According to r2SCAN, ScZnIn [P63mc] has a density of states at the Fermi level of 0.18 per eV per atom.
At the r2SCAN level, Hf2CS MAX phase [P63/mmc] shows a density of states at the Fermi level of 0.14 per eV per atom.
According to r2SCAN, Y12Co6Ga [Im-3] has a density of states at the Fermi level of 0.71 per eV per atom.
At the r2SCAN level, CuAgIn2 [Amm2] shows a density of states at the Fermi level of 0.30 per eV per atom.